Calculations on CCO* → CO* + C* on Ru(10-11) with RPBE//rev-vdW-DF2 (remark: not checked against measurements) yield a reaction energy (each species adsorbed separately) of -0.78 eV.
Calculations on a substitutional oxygen dopant (O_{Si}) in diamond cubic Si (charge state -1, 1 unpaired electron, off-center O, resembling a vacancy-interstitial pair, phonon-carrier scattering neglected) with r2SCAN + T-matrix and Boltzmann transport (remark: this method missed its lab check on dopants that give free carriers; leaves out scattering by the defect's spin or reorientation) yield a threshold defect concentration (lowering the lattice thermal conductivity at 300 K by 10%) of 3e+18 cm⁻³ and a threshold defect concentration (lowering the lattice thermal conductivity at 300 K by 50%) of 5.1e+19 cm⁻³.